Formula & Space group & Case & Method & Remark & Result \\
\hline
clean W(110) & - & ordered monolayer of the carboxylic acid C7HF5O2 (R-COOH → RCOO* + ½ H2, R = pentafluorophenyl), 4.04 molecules per nm², 2 per cell & BEEF-vdW on rev-vdW-DF2 geometries & this kind of calculation missed its lab check; such changes were mostly too negative & work function change upon coating 0.08 eV \\
beta-silicon nitride & - & palladium substituting for silicon (Pd$_\text{Si}$), charge 0, spin 1, about C1 symmetry, nucleus: Si with 4 N at 1.68 to 1.74 Å, 3.07 Å from the atom with the most spin & PBEsol on HSE06 geometries & the ground state is unsure & net unpaired spin inside the atomic Voronoi polyhedron 0.015 electrons \\
amorphous InZnO_x (In/Zn = 2/1) & - & In atom (bonded to 5 O; 3.78 Å from the defect) at interstitial H (charge -1; as H on metal; nearest metals Zn at 1.6 Å, Zn at 1.7 Å, In at 2.9 Å, In at 3.3 Å and Zn at 3.6 Å) & r2SCAN & such values missed their lab check, which had only other elements; a learned potential made the glass; usually not the lowest form at this charge; includes a lasting rearrangement of the glass & C_Q (e²qQ/h) of ¹¹⁵In 153 MHz; EFG asymmetry parameter η 0.34 \\
α-quartz SiO2 & P3221 & C on Si's site next to S on O's site, charge -1, spin 1/2, about C1 symmetry, nucleus: C with 3 O at 1.33 to 1.36 Å, part of the defect and with the most spin & HSE06 & a lower, rearranged state exists & smallest-magnitude principal component of the carbon-13 HFC tensor 387 MHz; A(¹³C) principal value (second largest in magnitude) 388 MHz; largest-magnitude principal value of the ¹³C hyperfine tensor 596 MHz; core-polarization contribution to the ¹³C isotropic hyperfine coupling constant -70.4 MHz \\
Ru(CH$_{3}$C(CH)C(CH$_{2}$)CH$_{3}$) adsorbate on the RuAl(110) slab with a terminating layer of Al and Ru & - & - & optB88-vdW//rev-vdW-DF2 & the same calculation in rev-vdW-DF2 missed its lab check; some starts fell apart, so it may be short-lived & formation energy, ΔE$_{form}$, using solid Ru, CH$_{4}$ gas and H$_{2}$ gas as references 5.39 eV \\
orthorhombic zirconium disilicide & Cmcm, no. 63 & neutral silicon vacancy (V$_\text{Si}$), rich limits set by the pure elements or spontaneous vacancies, ignoring other compounds & optB86b-vdW on r2SCAN geometries & not checked against measurements & energy of formation at Zr-rich chemical potentials 0.02 eV; energy of formation at Si-rich chemical potentials 1.02 eV \\
a Ga vacancy near the interface of Si3N4 on the polar faces of Al0.25Ga0.75N & - & 5.8 Å into the Al0.25Ga0.75N from interface 1, the metal face, (0001), of Al0.25Ga0.75N against Si3N4, at a site bonded to 4 N & TASK & one site in one model; the same calculation in HSE06 missed its lab check & ε(0/-1) − E$_{VBM}$, Al$_{0.25}$Ga$_{0.75}$N 0.98 eV; ε(-1/-2) − E$_{VBM}$, Al$_{0.25}$Ga$_{0.75}$N 1.55 eV; ε(-2/-3) − E$_{VBM}$, Al$_{0.25}$Ga$_{0.75}$N 1.95 eV \\
OH-functionalized Si(111) surface with one group bonded to each top-layer Si & - & band of the O-H stretch of OH bonded to Si (one mode per cell) at the reacting site after the step O-H* + MoO2Cl2 → O-MoO2Cl* + HCl, 1.2 nm² cell & r2SCAN+rVV10 & not checked against measurements; an idealized termination; the product may have lower forms & integrated IR absorption intensity per cell, polarised along the surface normal 12 km/mol \\
monoclinic zirconia & - & tantalum–hydrogen complex (Ta$_\text{Zr}$–H$_\text{i}$), charge -1, spin 1/2, about C1 symmetry, nucleus: O with 2 Zr at 2.03 to 2.16 Å and 1 Ta at 2.07 Å, 2.07 Å from the atom with the most spin & r2SCAN on HSE06 geometries & in a test radical the isotropic part was over 25% off the all-electron value & ¹⁷O hyperfine coupling (A$_{xx}$ + A$_{yy}$ + A$_{zz}$)/3 2.32 MHz; ¹⁷O dipolar hyperfine coupling T (A∥ = a$_{iso}$ + 2T) -1.76 MHz \\
C-type yttrium oxide & - & vacancy–vacancy complex (V$_\text{O}$–V$_\text{Y}$), charge -2, spin 1/2, on the Y site with 6 O at a mean 2.28 Å, about C1 symmetry, nucleus: Y with 5 O at 2.11 to 2.34 Å, 3.7 Å from the atom with the most spin & PBEsol on HSE06 geometries & hardly checked against measurements for such a metal; the orbital term is left out, and may be large; the isotropic part lacks core polarization & isotropic HFCC of ⁸⁹Y -34.4 MHz; axial component b of the ⁸⁹Y hyperfine tensor (where A∥ = a + 2b) -3.62 MHz \\
the reaction Rh(C2H4)2(acac)* → Rh(CH3C(O)CHC(CH2)O)(C2H4)2* + H* on Rh(111) precovered with 1.3 acac per nm² & - & 1.57 nm² cell, acac: acetylacetonate & r2SCAN+rVV10//rev-vdW-DF2 & the same calculation in rev-vdW-DF2 missed its lab check on clean surfaces' barriers; the slab's lower magnetic state isn't used & activation barrier relative to the adsorbed reactant 0.49 eV; E$_{TS}$(covered) − E$_{TS}$(clean), both relative to the gas phase 0.26 eV \\
InGaZnO$_{4}$ (amorphous) & - & In atom (neighbours O at 2.04, 2.13, 2.13, 2.16, 2.28 and 2.65 Å; nearest metal Ga at 2.93 Å; 6.49 Å from the defect) at an O vacancy holding one H (charge 0; as H on metal; the missing O was bonded to 3 In and 1 Zn; nearest metals Zn at 1.8 Å, In at 2.2 Å, In at 2.4 Å, In at 2.6 Å and Zn at 3.0 Å) & HSE06 on r2SCAN geometries & not checked against measurements; a learned potential made the glass; it may ionize in a larger cell; this method's Ga and In couplings were 30 to 70% too small in two measured radicals; the isotropic part lacks core polarization; this form is never the stable one in HSE06 & isotropic hyperfine constant A$_{iso}$ of ¹¹⁵In 59.3 MHz; ¹¹⁵In hyperfine interaction along the principal axis of weakest coupling 58.1 MHz; ¹¹⁵In hyperfine coupling tensor principal component (intermediate in magnitude) 58.3 MHz; largest-magnitude eigenvalue of the In-115 hyperfine matrix 61.5 MHz \\
rutile SnO2 & P42/mnm & Ga on Sn's site next to In on Sn's site, in its lowest form at each charge & HSE06 & the supercell may bias an open shell's anisotropy; not checked against measurements & lowest principal value of the elastic dipole tensor for q = -1, E$_{F}$ = E$_{VBM}$ (positive = expansive) -1.4 eV; second-largest principal value of the elastic dipole tensor P$_{ij}$ at q = -1 with the Fermi level at the valence band edge (positive sign for expansion) 0.0 eV; highest principal component of the elastic dipole tensor, P$_{max}$ (charge state -1, Fermi level at the valence band maximum, positive for expansion of the host) 5.4 eV \\
amorphous InGaO_x (In/Ga = 1/2) & - & O atom (neighbours Ga at 1.86 Å (which has 4 O), In at 2.09 Å (5 O), In at 2.18 Å (4 O); 2.62 Å from the defect) at an O vacancy holding one H (charge -1; as H on metal; the missing O was bonded to 2 In and 1 Ga; nearest metals In at 1.6 Å, Ga at 1.8 Å, In at 2.5 Å, Ga at 3.1 Å and Ga at 3.3 Å) & HSE06 on r2SCAN geometries & such values missed their lab check; a learned potential made the glass; metals trap two of the electrons, and in HSE06 such forms are almost never as stable as charge +1 & electric quadrupole coupling constant C_Q of the O-17 nucleus 4.50 MHz; EFG asymmetry parameter η 0.63 \\
OH-terminated α-Al$_{2}$O$_{3}$(0001) with 15.3 bridging OH nm⁻² & - & loss peak (mostly the O-H stretch of hydrogen-bonded OH bonded to two Al) in the infrared difference spectrum (after less before, reacting groups only, field normal to the surface, 20 cm-1 line width) of the step O-H* + (O)2HfCl2* → (O)3HfCl* + HCl (earlier: HfCl4 binds at O-H and loses Cl as HCl, then the grafted group loses Cl as HCl to another O-H), 1.4 nm² cell & r2SCAN+rVV10 & such values missed their lab check in r2SCAN+rVV10; the product may have lower forms & ω$_{harm}$ 3605 cm^-1 \\
α-PbO$_{2}$-type TiO$_{2}$ co-doped with 1 Gd on Ti sites and 1 F on O sites in 16 formula units & - & lowest arrangement found, stress-free & HSE06 on r2SCAN+rVV10 geometries & the same calculation in r2SCAN+rVV10 missed its lab check; the rutile cell can't hold a distortion that may lower it; the α-PbO2-type cell is partly reconstructed; the frozen 4f shell biases this method; these methods wrongly put other TiO2 phases below rutile; the α-PbO2-type cell's phonons weren't tested & ΔE vs. rutile -23.7 meV per formula unit \\
isolated W adatom on Mo(211) & - & - & transition-state theory on RPBE with r2SCAN+rVV10's prefactor & the same calculation in r2SCAN+rVV10 missed its lab check on barriers; the adatom is metastable, as it's lower once it enters or rearranges the surface & adatom hop rate per path along the easy diffusion direction at 25 °C 33 s⁻¹; adatom hop rate per path along the easy diffusion direction at 100 °C 4800 s⁻¹; adatom hop rate per path along the easy diffusion direction at 250 °C 1.4e+06 s⁻¹; adatom hop rate per path along the easy diffusion direction at 400 °C 3.3e+07 s⁻¹ \\
oxygen vacancy in amorphous In–Ga–Sn–O (In:Ga:Sn = 1:1:1) & - & Fermi level at the conduction band minimum, against ½O2 & HSE06 & a learned potential made the glass; not checked against measurements; some of its traps are shallow in r2SCAN, and may ionise in a larger cell & site-to-site standard deviation of the formation energy in charge state 0 0.59 eV \\
gas-phase protolysis TaH2Cp2F + HF → TaHCp2F2 + H2 & - & - & PBE0-D3(BJ)//ωB97X-D3(BJ) & the same calculation in ωB97M-V missed its lab check on activation energies & singlet TS enthalpy relative to isolated reactants (T = 298 K) 47.3 kJ mol⁻¹ \\
amorphous phase of Zn$_{2}$SiO$_{4}$ & - & reaction Si-O + NH3 → Si-NH2 + H-O of one molecule with one Si-O bond, at one 1.63 Å bond picked for a low transition state, with the attacked Si bonded to 4 O, and the leaving O to 1 Si and 2 Zn at angles of 112° and 141° to the bond & r2SCAN on r2SCAN+rVV10 geometries & barely checked against measurements; a learned potential made the glass; other bonds change too; probably about 0.2 eV too low, to judge by coupled cluster on molecules; the search is unsure in glasses with a metal; includes the molecule's move from another atom, where it may react more easily; the attacked bond doesn't fully break & reaction barrier measured from the molecule's most stable state beside the bond 1.47 eV \\
alpha-AlF$_{3}$ (01-12), 6-fold coordinated site & - & ligand transfer F* + B(CH3)3 → CH3* + BF(CH3)2, which hands CH3 to a top Al atom (originally bonded to 6 F), 1.92 nm² cell & r2SCAN+rVV10 & this method missed its lab check on barriers; a higher saddle may lie on the way; a more strongly bound state lies off this path; the saddle may be that of another motion & overall energy barrier, desorption included (largest energy rise from any state to any later state) 1.36 eV \\
rhombohedral ordered PbZr$_{0.5}$Ti$_{0.5}$O$_{3}$ & R3m, no. 160 & cerium substituting for titanium (Ce$_\text{Ti}$) & r2SCAN & this charge state isn't settled & distance between Ce and its nearest neighbor O in the 0 charge state 2.15 Å; Ce dopant offset from the lattice site at q = 0 0.04 Å; distance between Ce and its nearest neighbor O in the -1 charge state 2.22 Å; Ce dopant offset from the lattice site at q = -1 0.02 Å \\
Si0.5Ge0.5(100)-(2×1), with one H on each dimer atom & - & etch step (*GeH)(*Si)2Si(OH) + H2O(g) + H2O(g) → (*GeH)(*Si)Si(OH)2 + *SiH + H2O(g) (H2O breaking the Si-Si back bond, with a second H2O as the proton's relay), at the Si that starts bonded to O at 1.66, Si at 2.35, Si at 2.36 and Ge at 2.47 Å, whose 2.36 Å bond breaks, 1.22 nm² cell & HSE06-D3(BJ)//r2SCAN+rVV10 & its k-points omit Γ, so the gap may be too wide; one random arrangement of the alloy & E$_{LUMO}$ − E$_{vac}$ of the slab (after the step, any gaseous product desorbed) -3.05 eV \\
surface reaction SiCl$_{4}$* → SiCl$_{3}$* + Cl* on nickel-terminated δ-Ni$_{2}$Si(100) (axes b < a < c) precovered with 13.4 silicon atoms/nm² & - & 1.05 nm² cell & r2SCAN+rVV10//rev-vdW-DF2 & the same calculation in rev-vdW-DF2 missed its lab check on clean surfaces' barriers; the saddle is mainly another motion than the bond's breaking & activation barrier relative to the adsorbed reactant 0.56 eV; TS energy vs. gas-phase reactant 0.12 eV \\